Simulation summary

formula  space group  case  functional  DOS within ~0.2 eV of E_F [states/eV per atom]  mean magnitude of the group velocity on the Fermi surface [10⁵ m/s]  spin polarization around the Fermi energy [%]  maximum atom-resolved spin moment [Bohr magnetons]
Fe1 Ir1 Re1 Ti1  P4mm  with the lattice vectors of TiReFeCo  TPSS  0.824  2.769  -21.17  1.566
Co2 Ni1 Rh1  P3m1  -  DFT-PBEsol  1.154  2.815  -40.40  1.776